Calculated properties

[r2SCAN+D3(BJ)] GaTaO4 (space group Pbcn), (010) surface, 17.4 Å film: surface energy γ = 1.54 J/m²
[PET-OMAD-S (machine-learned potential)] Nb4ZnAlC2 (space group No. 187), neutral Nb vacancy (site 1 of 2), 32-atom cell, from the pure elements: defect formation enthalpy ΔH_f = 4.06 eV
[HSE12] half-Heusler YbPtSb, neutral interstitial N, 24-atom cell: DOS near E_F (about ±0.4 eV) = 0.484 states/eV per atom
[DFT-PBEsol] Mg3Y3PdAgAl (space group No. 174) (remark: doubtful): DOS near E_F (about ±0.4 eV) = 0.736 states/eV per atom